A chlorine atom occupying a carbon lattice site adjacent to a carbon-on-silicon antisite (ClC–CSi) in 4H-CSi (4H polytype, charge 0, spin 1/2, on the hexagonal site of C and the quasi-cubic site of Si, about Cs symmetry, nucleus: C with 3 C at 1.60 to 1.61 Å, part of the defect, 4.25 Å from the atom with the most spin) was studied in r2SCAN on HSE06 geometries, where its net unpaired spin inside the atomic Voronoi polyhedron equals 0.001 electrons.
Within r2SCAN on HSE06 geometries, a tantalum atom occupying a hafnium lattice site adjacent to a carbon atom occupying an oxygen lattice site (TaHf–CO) in m-HfO2 (charge -2, spin 1/2, on the O site with 4 Hf at a mean 2.20 Å, about C1 symmetry, nucleus: Hf with 6 O at 2.08 to 2.30 Å and 1 C at 2.15 Å, 3.9 Å from the atom with the most spin) is found to have a net unpaired spin inside the atomic Voronoi polyhedron of 0.037 electrons.